In2Al2N3As in Cm, -2.4% uniaxial strain along [010] | DFT-PBEsol | volume per atom 15 A^3/atom